Computed values

triclinic ordered Sr$_{0.5}$Ca$_{0.5}$ClBr (P$\bar{1}$) / SevenNet-l3i5 (machine-learned potential) / formation energy from the elements -2.3 eV atom⁻¹